Calculated properties

r²SCAN run on orthorhombic Ag₃N₅O₆ (space group Cmc2₁, orthorhombic) finished: electronic contribution to the dielectric constant = 3.70, ε_ion = 4.42, n = 1.92, linear birefringence = 0.511, reflectance R (hν < Eg) = 0.100, electronic polarizability αe = 20.3 Å³ per formula unit
HSE06 run on defect chalcopyrite ZnGa2Te4 (space group I-4) finished: electronic contribution to the dielectric constant = 8.54, n = 2.92, linear birefringence = 0.026, reflectance R (hν < Eg) = 0.240, electronic polarizability αe = 36.0 Å³ per formula unit